Calculated properties

O on C's site at the C core of the Lomer edge dislocation in SiC (space group F-43m) (Burgers vector 1/2⟨110⟩, line along ⟨110⟩, glide plane (001), core structure: 5/7 ring, one defect per 12.3 Å of line) was studied in r²SCAN (remark: this method missed its lab check in Si; may be much too strong, as the cell's other dislocations add to the shear; the crystal between the cell's cores is strongly sheared), where its segregation energy to the dislocation with EF at VBM + 0.34 eV, sign chosen so that positive means attraction equals 1.17 eV and its segregation energy to the dislocation with EF at VBM + 1.66 eV, sign chosen so that positive means attraction equals 1.76 eV.

Within PBEsol on HSE06 geometries, the v(Ga)–Be(Ga) complex in GaN (gallium mononitride) (charge -1, spin 3/2, about C1 symmetry, nucleus: Ga with 4 N at 1.93 to 1.96 Å, 1.93 Å from the atom with the most spin) (remark: the isotropic part lacks core polarization) is found to have an isotropic hyperfine parameter a(⁶⁹Ga) of -36.2 MHz and an axial hyperfine coupling constant b of ⁶⁹Ga (with A∥ = a + 2b) of 0.60 MHz.

Within harmonic transition-state theory on r²SCAN+rVV10//rev-vdW-DF2, the reaction AlH2(N(CH3)2)* → AlH2* + N(CH3)2* on Al-terminated D023-ZrAl3(110) (remark: the same calculation in rev-vdW-DF2 missed its lab check on barriers) is found to have a log10 k_fwd (s⁻¹) at 200 °C of 4.5, a log10 k_fwd (s⁻¹) at 300 °C of 6.1, a log10 k_fwd (s⁻¹) at 400 °C of 7.2, a log10 kb (s⁻¹ per site, unit coverages) at 300 °C of 6.1 and a reactive sticking coefficient at 300 °C (log10) of 0.0.

Within r²SCAN, the H(i)–S(O) complex in monoclinic hafnium(IV) oxide (charge +3, on the O site with 3 Hf at 2.04 to 2.14 Å) is found to have a QTAIM charge of a single O atom 1.6 Å away from the defect centre of -1.34 e, a QTAIM charge of a single Hf atom 1.8 Å away from the defect centre of 2.56 e, a QTAIM charge of a single O atom 2.1 Å away from the defect centre of -1.30 e, a QTAIM charge of a single Hf atom 2.8 Å away from the defect centre of 2.62 e, a QTAIM charge of a single Hf atom 2.9 Å away from the defect centre of 2.65 e and a QTAIM charge of a single O atom 2.9 Å away from the defect centre of -1.19 e.

a single Au adatom at a triangular-microfacet step edge (B step) on the (111) face of Ir was studied in r²SCAN+rVV10 (remark: this method missed its lab check on metal adatoms; the program warned about an electronic state), where its adsorption energy at the step foot, relative to the free atom (negative = bound) equals -4.118 eV.

Within r²SCAN+rVV10 with HSE06 band edges, interstitial C in rock-salt PbSe (space group Fm-3m) (remark: a lower state may be missing; a charge may not be stable; a further charge may be stable; this method missed its lab check) is found to have a maximum stable charge state, q_max of 4 e.

Within RPBE ΔSCF on r²SCAN+rVV10 geometries, a C atom (bonded to H, 2 C and Ru; C-C 1.44 to 1.51 Å, C-Ru 2.15 Å; one of 2 alike) of intact adsorbed (benzene)(1,3-cyclohexadiene)ruthenium on clean (110) surface of tungsten (coverage 0.88 per nm²) (remark: its lab check passed, but had no case like this; partly dissociated, with a bond stretched by over 18%) is found to have a C 1s core-level binding energy relative to EF (calibrated against one experimental peak) of 283.87 eV.

a single interstitial Ge atom in a-ZrO2 (mean over cells' lowest sites) was studied in PBEsol on r²SCAN geometries (remark: not checked against measurements; a learned potential made the glass), where its E(4+/2+) - E_VBM equals 1.93 eV.